Relaxed structures from a DFT study of SiH2Cl adsorbed on Ni-terminated δ-Ni2Si(100) (axes b < a < c) precovered with 5.7 CO per nm²

They can include metastable forms and reference structures, such as a clean host or a free molecule. Learned potentials proposed many of the starting structures, and made any amorphous part.

A slab (C6ClH2Ni48O6Si25), relaxed in rev-vdW-DF2 with the first 32 atoms held:
88
Lattice="10.2355 0 0 -0.551 10.2207 0 0 0 22.5" pbc="T T F"
Ni 0.311 1.679 6
Ni 7.85 4.234 6
Ni 5.154 6.789 6
Ni 2.457 9.344 6
Ni 4.737 0.949 6.646
Ni 2.041 3.504 6.646
Ni 9.58 6.059 6.646
Ni 6.883 8.614 6.646
Si 9.008 0.055 6.872
Si 6.311 2.61 6.872
Si 3.615 5.165 6.872
Si 0.918 7.72 6.872
Si 2.542 1.332 7.232
Si -0.155 3.887 7.232
Si 7.384 6.443 7.232
Si 4.687 8.998 7.232
Ni 8.507 2.226 7.459
Ni 5.81 4.782 7.459
Ni 3.114 7.337 7.459
Ni 0.417 9.892 7.459
Ni 6.777 0.401 8.104
Ni 4.081 2.956 8.104
Ni 1.384 5.511 8.104
Ni 8.923 8.067 8.104
Ni 0.762 2.154 8.508
Ni 8.3 4.709 8.508
Ni 5.604 7.264 8.508
Ni 2.907 9.819 8.508
Ni 9.268 0.329 9.154
Ni 6.571 2.884 9.154
Ni 3.874 5.439 9.154
Ni 1.178 7.994 9.154
Si 5.01 1.237 9.31
Si 2.303 3.79 9.31
Si 9.846 6.34 9.342
Si 7.155 8.891 9.31
Si 8.745 2.485 9.737
Si 6.056 5.033 9.737
Si 3.372 7.605 9.723
Si 0.671 10.165 9.723
Ni 2.797 1.611 9.892
Ni 0.082 4.15 9.915
Ni 7.634 6.693 9.915
Ni 4.953 9.268 9.892
Ni 1.883 6.004 10.614
Ni 9.387 8.591 10.614
Ni 7.254 0.907 10.682
Ni 4.561 3.459 10.682
Ni 0.238 1.595 11.076
Ni 7.728 4.105 11.123
Ni 5.074 6.712 11.076
Ni 2.422 9.307 11.051
Ni 4.681 0.889 11.509
Ni 1.971 3.454 11.527
Ni 6.837 8.542 11.527
Ni 9.454 5.927 11.582
Si 0.855 7.654 11.934
Si 2.466 1.273 12.146
Si 3.505 5.069 12.131
Si 4.632 8.919 12.146
Si 8.367 10.161 12.131
Si 6.198 2.49 12.209
Si 10.019 3.753 12.186
Si 7.253 6.374 12.186
Ni 8.459 2.142 12.647
Ni 5.728 4.729 12.647
Ni 3.063 7.305 12.583
Ni 0.388 9.84 12.583
Ni 6.661 0.255 13.009
Ni 3.94 2.832 13.009
Ni 1.264 5.423 12.953
Ni 8.841 7.942 12.953
Si 9.647 6.13 13.984
C 3.188 7.571 14.333
C 0.646 9.978 14.333
C 8.777 2.019 14.386
C 5.588 5.039 14.386
H 0.961 5.905 14.487
H 9.338 7.666 14.487
C 6.356 0.036 14.741
C 3.737 2.516 14.741
O 9.015 1.842 15.497
Cl 8.654 5.083 15.462
O 5.399 5.268 15.498
O 3.257 7.752 15.467
O 0.823 10.056 15.467
O 3.595 2.294 15.86
O 5.591 10.103 15.86

A slab (C6ClH2Ni48O6Si25), relaxed in rev-vdW-DF2 with the first 32 atoms held:
88
Lattice="10.2355 0 0 -0.551 10.2207 0 0 0 22.5" pbc="T T F"
Ni 0.311 1.679 6
Ni 7.85 4.234 6
Ni 5.154 6.789 6
Ni 2.457 9.344 6
Ni 4.737 0.949 6.646
Ni 2.041 3.504 6.646
Ni 9.58 6.059 6.646
Ni 6.883 8.614 6.646
Si 9.008 0.055 6.872
Si 6.311 2.61 6.872
Si 3.615 5.165 6.872
Si 0.918 7.72 6.872
Si 2.542 1.332 7.232
Si -0.155 3.887 7.232
Si 7.384 6.443 7.232
Si 4.687 8.998 7.232
Ni 8.507 2.226 7.459
Ni 5.81 4.782 7.459
Ni 3.114 7.337 7.459
Ni 0.417 9.892 7.459
Ni 6.777 0.401 8.104
Ni 4.081 2.956 8.104
Ni 1.384 5.511 8.104
Ni 8.923 8.067 8.104
Ni 0.762 2.154 8.508
Ni 8.3 4.709 8.508
Ni 5.604 7.264 8.508
Ni 2.907 9.819 8.508
Ni 9.268 0.329 9.154
Ni 6.571 2.884 9.154
Ni 3.874 5.439 9.154
Ni 1.178 7.994 9.154
Si 4.997 1.233 9.3
Si 2.31 3.781 9.303
Si 9.842 6.339 9.302
Si 7.147 8.888 9.296
Si 8.749 2.496 9.737
Si 6.048 5.03 9.737
Si 3.367 7.592 9.742
Si 0.658 10.143 9.768
Ni 2.783 1.589 9.917
Ni 0.098 4.158 9.894
Ni 7.618 6.687 9.893
Ni 4.94 9.264 9.89
Ni 7.237 0.912 10.64
Ni 9.354 8.513 10.566
Ni 4.553 3.455 10.658
Ni 1.866 6.011 10.653
Ni 0.238 1.656 11.085
Ni 7.791 4.191 11.066
Ni 5.117 6.718 11.069
Ni 2.424 9.259 11.106
Ni 4.674 0.893 11.501
Ni 1.987 3.443 11.504
Ni 9.524 6.02 11.515
Ni 6.837 8.55 11.505
Si 6.207 2.508 12.134
Si 3.523 5.055 12.137
Si 0.847 7.619 12.132
Si 8.357 10.199 12.058
Si 2.461 1.25 12.213
Si 10.017 3.844 12.157
Si 7.346 6.4 12.195
Si 4.636 8.936 12.152
Ni 0.34 9.829 12.399
Ni 8.454 2.209 12.587
Ni 5.782 4.742 12.595
Ni 3.108 7.278 12.599
Ni 6.681 0.291 12.972
Ni 3.971 2.841 12.983
Ni 1.283 5.407 12.984
Ni 8.866 8.01 12.96
C 8.586 2.534 14.322
C 6.018 4.896 14.344
C 3.571 7.327 14.31
Si -0.385 9.358 14.505
H 8.77 8.056 14.559
C 6.452 0.11 14.72
C 3.759 2.606 14.727
C 1.134 5.169 14.736
H 9.648 0.177 15.258
O 8.629 2.793 15.443
O 3.959 7.289 15.392
O 6.178 4.973 15.48
O 3.605 2.435 15.853
O 1.039 4.988 15.867
Cl 1.066 8.749 15.857
O 5.731 10.21 15.851

A slab (C6ClH2Ni48O6Si25), relaxed in rev-vdW-DF2 with the first 32 atoms held:
88
Lattice="10.2355 0 0 -0.551 10.2207 0 0 0 22.5" pbc="T T F"
Ni 0.311 1.679 6
Ni 7.85 4.234 6
Ni 5.154 6.789 6
Ni 2.457 9.344 6
Ni 4.737 0.949 6.646
Ni 2.041 3.504 6.646
Ni 9.58 6.059 6.646
Ni 6.883 8.614 6.646
Si 9.008 0.055 6.872
Si 6.311 2.61 6.872
Si 3.615 5.165 6.872
Si 0.918 7.72 6.872
Si 2.542 1.332 7.232
Si -0.155 3.887 7.232
Si 7.384 6.443 7.232
Si 4.687 8.998 7.232
Ni 8.507 2.226 7.459
Ni 5.81 4.782 7.459
Ni 3.114 7.337 7.459
Ni 0.417 9.892 7.459
Ni 6.777 0.401 8.104
Ni 4.081 2.956 8.104
Ni 1.384 5.511 8.104
Ni 8.923 8.067 8.104
Ni 0.762 2.154 8.508
Ni 8.3 4.709 8.508
Ni 5.604 7.264 8.508
Ni 2.907 9.819 8.508
Ni 9.268 0.329 9.154
Ni 6.571 2.884 9.154
Ni 3.874 5.439 9.154
Ni 1.178 7.994 9.154
Si 5.008 1.231 9.311
Si 2.313 3.791 9.306
Si 9.847 6.347 9.309
Si 7.151 8.899 9.321
Si 8.758 2.491 9.729
Si 6.051 5.04 9.736
Si 3.356 7.592 9.738
Si 0.672 10.157 9.723
Ni 2.8 1.6 9.894
Ni 0.099 4.163 9.888
Ni 7.628 6.714 9.897
Ni 4.938 9.254 9.896
Ni 7.242 0.918 10.64
Ni 9.423 8.57 10.645
Ni 4.56 3.456 10.676
Ni 1.859 6.021 10.68
Ni 0.266 1.62 11.07
Ni 7.776 4.148 11.073
Ni 5.042 6.673 11.104
Ni 2.359 9.259 11.094
Ni 4.676 0.872 11.52
Ni 1.981 3.44 11.503
Ni 9.514 6.007 11.522
Ni 6.77 8.514 11.552
Si 8.387 10.203 12.017
Si 10.013 3.824 12.141
Si 7.321 6.301 12.136
Si 2.468 1.246 12.155
Si 6.207 2.479 12.156
Si 3.503 5.047 12.183
Si 0.803 7.612 12.173
Si 4.555 8.924 12.151
Ni 8.467 2.18 12.582
Ni 5.758 4.699 12.634
Ni 3.043 7.28 12.644
Ni 0.358 9.843 12.629
Ni 6.689 0.226 12.978
Ni 3.954 2.812 12.998
Ni 1.255 5.382 13.006
Ni 8.77 7.965 12.971
Si 6.843 8.481 13.997
C 8.729 2.473 14.312
C 6.001 4.763 14.386
C 3.144 7.551 14.391
C 0.46 10.066 14.385
H 8.376 8.141 14.54
C 3.722 2.542 14.733
H 5.97 7.488 14.668
C 1.09 5.13 14.753
Cl 6.396 10.204 15.293
O 8.903 2.686 15.428
O 6.167 4.76 15.525
O 3.163 7.738 15.527
O 0.513 10.209 15.525
O 3.568 2.342 15.855
O 0.991 4.96 15.885

A slab (C6ClH2Ni48O6Si25), relaxed in rev-vdW-DF2 with the first 32 atoms held:
88
Lattice="10.2355 0 0 -0.551 10.2207 0 0 0 22.5" pbc="T T F"
Ni 0.311 1.679 6
Ni 7.85 4.234 6
Ni 5.154 6.789 6
Ni 2.457 9.344 6
Ni 4.737 0.949 6.646
Ni 2.041 3.504 6.646
Ni 9.58 6.059 6.646
Ni 6.883 8.614 6.646
Si 9.008 0.055 6.872
Si 6.311 2.61 6.872
Si 3.615 5.165 6.872
Si 0.918 7.72 6.872
Si 2.542 1.332 7.232
Si -0.155 3.887 7.232
Si 7.384 6.443 7.232
Si 4.687 8.998 7.232
Ni 8.507 2.226 7.459
Ni 5.81 4.782 7.459
Ni 3.114 7.337 7.459
Ni 0.417 9.892 7.459
Ni 6.777 0.401 8.104
Ni 4.081 2.956 8.104
Ni 1.384 5.511 8.104
Ni 8.923 8.067 8.104
Ni 0.762 2.154 8.508
Ni 8.3 4.709 8.508
Ni 5.604 7.264 8.508
Ni 2.907 9.819 8.508
Ni 9.268 0.329 9.154
Ni 6.571 2.884 9.154
Ni 3.874 5.439 9.154
Ni 1.178 7.994 9.154
Si 5.002 1.227 9.299
Si 2.304 3.788 9.303
Si 9.849 6.337 9.303
Si 7.146 8.894 9.299
Si 6.052 5.05 9.737
Si 3.35 7.586 9.737
Si 0.672 10.148 9.737
Si 8.744 2.477 9.77
Ni 2.796 1.6 9.892
Ni 0.089 4.144 9.911
Ni 7.637 6.711 9.892
Ni 4.921 9.245 9.877
Ni 7.199 0.847 10.579
Ni 4.55 3.465 10.65
Ni 1.858 6.012 10.662
Ni 9.406 8.563 10.65
Ni 0.287 1.596 11.091
Ni 7.769 4.206 11.091
Ni 5.088 6.74 11.074
Ni 2.411 9.275 11.074
Ni 4.695 0.886 11.51
Ni 1.98 3.446 11.504
Ni 9.525 5.996 11.503
Ni 6.822 8.569 11.51
Si 6.211 2.53 12.104
Si 3.509 5.066 12.142
Si 0.825 7.609 12.142
Si 8.383 10.171 12.104
Si 2.495 1.263 12.155
Si 10 3.802 12.201
Si 7.318 6.392 12.155
Si 4.646 8.954 12.161
Ni 8.436 2.152 12.38
Ni 5.755 4.764 12.603
Ni 3.083 7.304 12.607
Ni 0.403 9.836 12.604
Ni 6.728 0.349 12.991
Ni 3.98 2.845 12.979
Ni 1.272 5.394 12.986
Ni 8.816 7.961 12.979
C 5.869 5.074 14.341
C 0.706 9.965 14.342
C 3.288 7.516 14.354
Si 8.061 1.758 14.572
C 3.77 2.637 14.725
C 1.048 5.163 14.726
C 8.619 7.744 14.726
Cl 6.607 0.224 15.249
H 9.267 1.258 15.294
H 7.495 2.935 15.292
O 5.897 5.312 15.467
O 3.414 7.644 15.491
O 0.942 10.004 15.468
O 3.615 2.497 15.856
O 0.877 4.992 15.851
O 8.483 7.592 15.858

A slab (C6Ni48O6Si24), relaxed in rev-vdW-DF2 with the first 32 atoms held:
84
Lattice="10.2355 0 0 -0.551 10.2207 0 0 0 22.5" pbc="T T F"
Ni 0.311 1.679 6
Ni 7.85 4.234 6
Ni 5.154 6.789 6
Ni 2.457 9.344 6
Ni 4.737 0.949 6.646
Ni 2.041 3.504 6.646
Ni 9.58 6.059 6.646
Ni 6.883 8.614 6.646
Si 9.008 0.055 6.872
Si 6.311 2.61 6.872
Si 3.615 5.165 6.872
Si 0.918 7.72 6.872
Si 2.542 1.332 7.232
Si -0.155 3.887 7.232
Si 7.384 6.443 7.232
Si 4.687 8.998 7.232
Ni 8.507 2.226 7.459
Ni 5.81 4.782 7.459
Ni 3.114 7.337 7.459
Ni 0.417 9.892 7.459
Ni 6.777 0.401 8.104
Ni 4.081 2.956 8.104
Ni 1.384 5.511 8.104
Ni 8.923 8.067 8.104
Ni 0.762 2.154 8.508
Ni 8.3 4.709 8.508
Ni 5.604 7.264 8.508
Ni 2.907 9.819 8.508
Ni 9.268 0.329 9.154
Ni 6.571 2.884 9.154
Ni 3.874 5.439 9.154
Ni 1.178 7.994 9.154
Si 5.006 1.23 9.3
Si 2.307 3.787 9.301
Si 9.84 6.343 9.321
Si 7.153 8.89 9.32
Si 8.747 2.491 9.734
Si 6.043 5.027 9.745
Si 3.365 7.591 9.734
Si 0.648 10.136 9.795
Ni 2.789 1.592 9.892
Ni 0.097 4.158 9.895
Ni 7.607 6.677 9.907
Ni 4.945 9.263 9.894
Ni 9.328 8.493 10.515
Ni 7.288 0.895 10.678
Ni 4.551 3.453 10.664
Ni 1.849 6.048 10.678
Ni 0.232 1.694 11.081
Ni 7.776 4.165 11.081
Ni 5.088 6.711 11.081
Ni 2.476 9.267 11.08
Ni 4.688 0.894 11.497
Ni 1.991 3.45 11.497
Ni 9.517 5.992 11.53
Ni 6.821 8.546 11.528
Si 6.217 2.501 12.142
Si 3.511 5.064 12.143
Si 2.473 1.258 12.173
Si 10.01 3.832 12.164
Si 7.333 6.388 12.209
Si 0.819 7.618 12.21
Si 4.637 8.923 12.163
Ni 0.356 9.827 12.219
Si 8.361 10.171 12.209
Ni 8.462 2.198 12.634
Ni 5.763 4.731 12.596
Ni 3.088 7.291 12.634
Ni 8.852 7.991 12.859
Ni 6.662 0.285 13.002
Ni 3.968 2.834 12.986
Ni 1.277 5.388 13.002
C 5.944 4.921 14.347
C 8.635 2.434 14.38
C 3.305 7.484 14.38
C 6.39 0.119 14.744
C 3.762 2.585 14.727
C 1.157 5.082 14.743
O 8.725 2.592 15.517
O 6.054 5.035 15.486
O 3.447 7.59 15.517
O 3.626 2.405 15.855
O 1.082 4.86 15.869
O 5.651 10.219 15.872
